First-principles data

* hexagonal SnZnSeTe in No. 186, ultrathin sheet, thickness 1 layer: r²SCAN-L (remark: doubtful: it includes the strain energy of another functional's geometry) formation energy -0.38 eV/atom
* Zr3C2N in P-3m1: hybrid DFT (HSE06) density of states within about 0.2 eV of the Fermi level 0.143 states/eV per atom
* tetragonal MnNi2Al3 in No. 123, (110) facet, 4.0 Å slab: HSE12 (remark: doubtful: it includes the strain energy of another functional's geometry) surface energy 1.54 J/m2
* orthorhombic Sr2Ag in No. 62, (001) facet, 11.1 Å slab: rev-vdW-DF2 density of states within about 0.2 eV of the Fermi level 0.587 states/eV per atom